At the r2SCAN meta-GGA level, the Pd3Cu3Ga2 (113) surface [P-4m2] (remark: perhaps lowered by a distortion) shows a surface energy per unit area of 1.4 J m⁻². According to r2SCAN meta-GGA, the MnCo2 (0001) surface [P-3m1] has a surface energy per unit area of 2.1 J m⁻². According to r2SCAN+rVV10, the skutterudite Sn3Ir2Se3 (31-42) surface has a surface energy per unit area of 1.3 J m⁻². At the r2SCAN meta-GGA level, the Ba8Sr7Bi8CdIn8O48 (1-21) surface [P1] shows a surface energy per unit area of 1.2 J m⁻². According to r2SCAN+rVV10, the rocksalt scandium arsenide (100) surface [Fm-3m] has a surface energy per unit area of 0.9 J m⁻². At the GGA-PBEsol level, the Cs2Th3Te6 (001) surface [C2/m] shows a surface energy per unit area of 0.2 J m⁻². According to r2SCAN+rVV10, the (101) surface of La3ZnO [Imma] has a surface energy per unit area of 1.0 J m⁻². According to r2SCAN meta-GGA, the (110) surface of Mg3Ni2Ga [Fd-3m] (no spin) has a surface energy per unit area of 1.4 J m⁻². At the r2SCAN meta-GGA level, the Ba3CuGa2 (010) surface [C2/c] shows a surface energy per unit area of 0.4 J m⁻². According to r2SCAN meta-GGA, the Ti2Cr3Si (20-23) surface [P63/mmc] (no spin) has a surface energy per unit area of 2.9 J m⁻². According to r2SCAN meta-GGA, the ordered Sn0.75Ge0.25O2 (031) surface [Immm] (remark: may be polar) has a surface energy per unit area of 1.5 J m⁻². At the r2SCAN meta-GGA level, the (011) surface of BaNb2O6 [C2221] shows a surface energy per unit area of 0.9 J m⁻².